Compound; Case; Theory; Remark; Result
amorphous indium gallium zinc oxide with an atomic ratio of In:Ga:Zn = 1:3:2; "Zn atom (with a share of the trapped electrons; neighbours O at 1.97 and 2.02 Å; nearest metal In at 2.72 Å; 1.66 Å from the defect) at an O vacancy (charge 0; the missing O was bonded to 1 In, 1 Ga and 1 Zn; nearest metals Zn at 1.7 Å, In at 2.0 Å, Ga at 2.6 Å, Zn at 3.2 Å and Ga at 3.6 Å)"; LAK on r2SCAN geometries; "such values missed their lab check; a learned potential made the glass"; "⁶⁷Zn NQCC (C_Q) 37.2 MHz; asymmetry parameter η of the electric field gradient tensor 0.38"
H/Si(111) at a coverage of one H on every top-layer Si atom; etch step (*Si)GeH3 + H2O(g) → *SiH + GeH3(OH)(g) (H2O breaking the last Ge-Si back bond), cell area 1.15 nm²; HSE06-D3(BJ)//r2SCAN+rVV10; not checked against measurements; "energy of adsorption before reaction (negative = favourable) -0.12 eV; net energy change from isolated reactants to isolated products 0.58 eV; reaction energy from separated reactants to adsorbed products 0.32 eV; desorption energy E_des of the volatile product 0.26 eV"